DFT results

At the DFT (r2SCAN) level, tetragonal NaPdH2 (P4/mmm) shows an electrical resistivity at 300 K of 3.8 uOhm cm.